DFT results

amorphous 1:3:2 indium-gallium-zinc oxide, O atom (bonded to 1 Ga and 2 Zn; 3.82 Å from the defect) at an O vacancy holding two H (charge +2; as one H on metal and a hydroxyl; the missing O was bonded to 1 In, 1 Ga and 2 Zn; nearest metals Ga at 1.7 Å, Zn at 2.1 Å, Zn at 2.3 Å, In at 2.8 Å and Ga at 3.5 Å); r²SCAN (remark: such values missed their lab check; a learned potential made the glass); C_Q(¹⁷O): 5.07 MHz; EFG asymmetry parameter η: 0.17
gas-phase fragmentation of GaF(OH)⁺ to F⁺ and neutral Ga(OH); ωB97M-V//ωB97X-D3(BJ) (remark: not checked against measurements); reaction energy for dissociation at 0 K: 12.07 eV